Simulation summary

Calculations on RaGe2Br6 (space group Cmmm) with r2SCAN+rVV10 yield an average volume per atom of 35.3 Å^3/atom.

Calculations on GeP2S (space group Pmn21) with r2SCAN+rVV10 yield a net magnetization of 0.00 μ_B/atom.

With r2SCAN+D4, we obtain for rhombohedral TeCl (space group R-3m) an enthalpy of formation of -0.38 eV/atom.

With DFT (PBEsol), we obtain for TlMgCl3 (space group Pm-3m) a calculated Eg^dir of 4.19 eV.

Calculations on Sr3Zr2O7 (space group I4/mmm) with r2SCAN+rVV10 yield an average volume per atom of 14.8 Å^3/atom.

With DFT (r2SCAN), we obtain for tetragonal TiGeO4 (space group I-4m2) an average volume per atom of 11.1 Å^3/atom.

Calculations on hexagonal Rh3BaB2 (space group P6/mmm) with DFT (PBE) yield an average volume per atom of 14.2 Å^3/atom.

Calculations on monoclinic BaGeP2Se6 (space group P21) with r2SCAN+rVV10 yield a mass density of 4.55 g/cm³, an E_compound − E_competing phases of 44 meV atom⁻¹ and an E_coh of 3.63 eV/atom.